Computed values

crystal  symmetry  case  functional  remark  result
Si-site Sn in free-standing WSi₂N₄ single layer  -  -  r2SCAN+rVV10  such values missed their lab check  (−/0) thermodynamic transition level above the valence band edge 0.55 eV; (−/0) thermodynamic transition level below the conduction band edge 1.69 eV; (0/-1) charge transition level relative to the vacuum level -4.66 eV
diamond (C)  -  Ga_C  DD-RSH-CAM  this method missed its lab check  (0/+) thermodynamic transition level above the valence band edge 0.29 eV; (0/+) thermodynamic transition level below the conduction band edge 5.26 eV; (−/0) thermodynamic transition level above the valence band edge 1.22 eV; (−/0) thermodynamic transition level below the conduction band edge 4.34 eV
α-Al₂O₃  -  Ruᵢ, minimum-energy configuration at every charge state  HSE06  not checked against measurements  (+/2+) thermodynamic transition level above the valence band edge 5.38 eV; pressure coefficient of the energy separation from the VBM up to the (+2/+1) level 4 meV/GPa; pressure coefficient of the energy separation from the (+2/+1) level up to the CBM 47 meV/GPa
4H-SiC  P6₃mc  Na_C, 2b site, CN = 4 (Si), d_avg = 1.88 Å  DD-RSH-CAM  a charge may not be stable  (0/+) thermodynamic transition level above the valence band edge 2.38 eV; (0/+) thermodynamic transition level below the conduction band edge 0.96 eV; (−/0) thermodynamic transition level above the valence band edge 2.53 eV; (−/0) thermodynamic transition level below the conduction band edge 0.81 eV
Zr on N's site in free-standing monolayer ZrNCl (β)  -  -  rev-vdW-DF2  depends on the cell's size; the same atoms are lower as another defect; such values missed their lab check  (−/0) thermodynamic transition level above the valence band edge 2.62 eV; (−/0) thermodynamic transition level below the conduction band edge -0.71 eV; (0/-1) charge transition level relative to the vacuum level -4.26 eV
O₂ occupying one sulfur site in suspended monolayer GaS  -  -  r2SCAN+rVV10  an unsure charge correction; such values missed their lab check  (2−/−) thermodynamic transition level above the valence band edge 3.67 eV; (2−/−) thermodynamic transition level below the conduction band edge -0.86 eV; (-1/-2) charge transition level relative to the vacuum level -2.83 eV
Ga on Sn's site in free-standing monolayer 1T-SnS2  -  -  rev-vdW-DF2  such values missed their lab check  (−/+) thermodynamic transition level above the valence band edge 0.62 eV; (−/+) thermodynamic transition level below the conduction band edge 0.86 eV; (+1/-1) charge transition level relative to the vacuum level -6.32 eV
Mn on Hf's site in free-standing monolayer 1T-HfS2  -  -  HSE06  one charge is never the lowest in HSE06 (negative U); such values missed their lab check  (+/2+) thermodynamic transition level above the valence band edge 0.12 eV; (+/2+) thermodynamic transition level below the conduction band edge 2.06 eV; (+2/+1) charge transition level relative to the vacuum level -6.93 eV
GaAl7N8  Cm  As on Al's site, an ordered alloy, on the 2a site with 4 N neighbours at a mean 1.90 Å  r2SCAN with HSE06 band edges  the host's gap may be too narrow  (0/2+) thermodynamic transition level above the valence band edge 3.14 eV; (0/2+) thermodynamic transition level below the conduction band edge 2.09 eV
rhombohedral LiNbO₃  R3c  Na_Li  DD-RSH-CAM  a charge may not be stable  (−/0) thermodynamic transition level above the valence band edge 5.63 eV; (−/0) thermodynamic transition level below the conduction band edge 0.67 eV
cubic Y₂O₃  Ia-3  Pᵢ  r2SCAN with HSE06 band edges  a lower state may be missing; an unsure finite-size correction; the host's gap may be too narrow  (3+/5+) thermodynamic transition level above the valence band edge 2.07 eV; (3+/5+) thermodynamic transition level below the conduction band edge 3.58 eV; (+/3+) thermodynamic transition level above the valence band edge 3.23 eV; (+/3+) thermodynamic transition level below the conduction band edge 2.42 eV
an adatom of Hf on free-standing monolayer 2H-WSe2  -  -  r2SCAN+rVV10  the same atoms are lower as another defect; such values missed their lab check  (0/+) thermodynamic transition level above the valence band edge 1.05 eV; (0/+) thermodynamic transition level below the conduction band edge 0.65 eV; (+1/0) charge transition level relative to the vacuum level -4.29 eV; (−/0) thermodynamic transition level above the valence band edge 1.93 eV; (−/0) thermodynamic transition level below the conduction band edge -0.23 eV; (0/-1) charge transition level relative to the vacuum level -3.42 eV
S on Mo's site in free-standing monolayer 2H-MoS2  -  -  r2SCAN+rVV10  such values missed their lab check  (0/+) thermodynamic transition level above the valence band edge 0.03 eV; (0/+) thermodynamic transition level below the conduction band edge 1.73 eV; (+1/0) charge transition level relative to the vacuum level -6.13 eV; (−/0) thermodynamic transition level above the valence band edge 1.38 eV; (−/0) thermodynamic transition level below the conduction band edge 0.39 eV; (0/-1) charge transition level relative to the vacuum level -4.79 eV
β-Ga₂O₃  C2/m  Ti_Ga, minimum-energy configuration at every charge state  DD-r2SCAN  not checked against measurements  (0/+) thermodynamic transition level above the valence band edge 4.06 eV; pressure coefficient of the energy separation from the VBM up to the (+1/0) level 15 meV/GPa; pressure coefficient of the energy separation from the (+1/0) level up to the CBM 29 meV/GPa
cubic SrTiO₃  Pm-3m  Ru_Ti  HSE06  less sure for a partly filled d or f shell; a charge may not be stable; the host's gap is unsure  (2+/3+) thermodynamic transition level above the valence band edge 0.40 eV; (2+/3+) thermodynamic transition level below the conduction band edge 2.94 eV; (+/2+) thermodynamic transition level above the valence band edge 0.59 eV; (+/2+) thermodynamic transition level below the conduction band edge 2.74 eV
hexagonal GaN  -  Pt_Ga, minimum-energy configuration at every charge state  r2SCAN  not checked against measurements  (−/0) thermodynamic transition level above the valence band edge 1.91 eV; pressure coefficient of the energy separation from the VBM up to the (0/-1) level 2 meV/GPa; pressure coefficient of the energy separation from the (0/-1) level up to the CBM 34 meV/GPa
ferroelectric orthorhombic HfO₂  -  Niᵢ  G0W0 from r2SCAN + r2SCAN relaxation energies  a lower state may be missing; less sure for a partly filled d or f shell; an unsure finite-size correction; the carriers may be the host's own; a charge may not be stable; the host's gap may be too narrow; not converged with the cell's size; not checked against measurements  (3+/4+) thermodynamic transition level above the valence band edge 0.73 eV
vanadium on W's site beside C on S's site in free-standing monolayer 2H-WS2  -  -  r2SCAN+rVV10 with spin–orbit coupling  such values missed their lab check  (2−/−) thermodynamic transition level above the valence band edge 2.20 eV; (2−/−) thermodynamic transition level below the conduction band edge -0.49 eV; (-1/-2) charge transition level relative to the vacuum level -3.53 eV
zinc-blende BP  F-43m  interstitial Mg  r2SCAN with HSE06 band edges  a lower state may be missing  (+/2+) thermodynamic transition level above the valence band edge 1.65 eV; (+/2+) thermodynamic transition level below the conduction band edge 0.31 eV
tetragonal BaTiO3  P4mm  Cu on Ti's site  r2SCAN with HSE06 band edges  the perfect host is probably unstable at 0 K; less sure for a partly filled d or f shell; the host's gap is unsure; this method missed its lab check  (2−/−) thermodynamic transition level above the valence band edge 1.19 eV; (2−/−) thermodynamic transition level below the conduction band edge 2.12 eV; (3−/2−) thermodynamic transition level above the valence band edge 2.60 eV; (3−/2−) thermodynamic transition level below the conduction band edge 0.70 eV
rutile TiO₂  -  Ruᵢ  DD-RSH-CAM  a lower state may be missing; less sure for a partly filled d or f shell; this method missed its lab check  (4+/5+) thermodynamic transition level above the valence band edge 1.57 eV; (4+/5+) thermodynamic transition level below the conduction band edge 2.50 eV; (3+/4+) thermodynamic transition level above the valence band edge 2.17 eV; (3+/4+) thermodynamic transition level below the conduction band edge 1.90 eV; (2+/3+) thermodynamic transition level above the valence band edge 2.41 eV; (2+/3+) thermodynamic transition level below the conduction band edge 1.67 eV
ZrSiO4  I41/amd  In on Zr's site  DD-RSH-CAM  a lower state may be missing; a charge may not be stable; this method missed its lab check  (−/0) thermodynamic transition level above the valence band edge 1.58 eV; (−/0) thermodynamic transition level below the conduction band edge 6.40 eV
α-quartz SiO₂  -  Mgᵢ  HSE06  a lower state may be missing; the host's gap may be too narrow; this method missed its lab check  (0/2+) thermodynamic transition level above the valence band edge 5.44 eV; (0/2+) thermodynamic transition level below the conduction band edge 2.37 eV
alpha-GeSe  -  Cuᵢ  r2SCAN+rVV10 with HSE06 band edges  a lower state may be missing; less sure for a partly filled d or f shell  (−/+) thermodynamic transition level above the valence band edge 1.00 eV; (−/+) thermodynamic transition level below the conduction band edge 0.36 eV
β-Si₃N₄  P6₃/m  Pdᵢ  G0W0 from r2SCAN + r2SCAN relaxation energies  a lower state may be missing; less sure for a partly filled d or f shell; the host's gap may be too narrow; not converged with the cell's size; not checked against measurements  (0/+) thermodynamic transition level above the valence band edge 2.12 eV; (2−/0) thermodynamic transition level above the valence band edge 5.44 eV
ScAl7N8  Cm  Re on Sc's site, an ordered alloy  G0W0 from r2SCAN + r2SCAN relaxation energies  spin-orbit coupling matters here, and is left out; less sure for a partly filled d or f shell; the host's gap may be too narrow; not converged with the cell's size; not checked against measurements  (0/+) thermodynamic transition level above the valence band edge 3.76 eV
trigonal Te  P3₁21  H_Te  HSE06  an unsure finite-size correction; spin-orbit coupling matters here, and is left out; this method missed its lab check  (−/+) thermodynamic transition level above the valence band edge 0.15 eV; (−/+) thermodynamic transition level below the conduction band edge 0.57 eV
monoclinic InGaZnO₄  P2/m  Gaᵢ, cation-ordered phase, lowest-total-energy configuration at each defect charge  r2SCAN  the same atoms are lower as another defect; one charge would lose its carrier to a band; not checked against measurements  (+/3+) thermodynamic transition level above the valence band edge 1.86 eV; pressure coefficient of the energy separation from the VBM up to the (+3/+1) level 5 meV/GPa; pressure coefficient of the energy separation from the (+3/+1) level up to the CBM 15 meV/GPa
t-ZrO₂  -  H_O  HSE06  the carriers may be the host's own; the host's gap may be too narrow; this method missed its lab check  (+/3+) thermodynamic transition level above the valence band edge 3.36 eV; (+/3+) thermodynamic transition level below the conduction band edge 2.38 eV; (−/+) thermodynamic transition level above the valence band edge 5.12 eV; (−/+) thermodynamic transition level below the conduction band edge 0.62 eV
Cu atom dissolved interstitially in amorphous SiOCN with 11% H content  -  average of the lowest-energy sites of the cells  r2SCAN+rVV10 on r2SCAN geometries  not checked against measurements; the glass is a bond-switching model; inside a band  (+/2+) thermodynamic transition level above the valence band edge -0.38 eV
Mo-for-Se substitution in a suspended 2H Janus MoSSe monolayer  -  -  HSE06  such values missed their lab check  (0/+) thermodynamic transition level above the valence band edge 0.50 eV; (0/+) thermodynamic transition level below the conduction band edge 1.60 eV; (+1/0) charge transition level relative to the vacuum level -5.57 eV; (−/0) thermodynamic transition level above the valence band edge 1.50 eV; (−/0) thermodynamic transition level below the conduction band edge 0.60 eV; (0/-1) charge transition level relative to the vacuum level -4.56 eV
A-type La₂O₃  -  Zr_La, total magnetization (μB): 1 for q = 0, 0 for q = -1  HSE06  -  (−/0) thermodynamic transition level above the valence band edge 4.76 eV; (−/0) thermodynamic transition level below the conduction band edge 0.48 eV